DFT results

crystal	method	remark	energy of formation of an Ir vacancy [eV]	self-interstitial formation energy E_f^SIA of Ir [eV]
grain-boundary self-diffusion of Ir along the Σ5 (210)[001] STGB in fcc Ir	r2SCAN meta-GGA	this method missed its lab check	1.32	2.03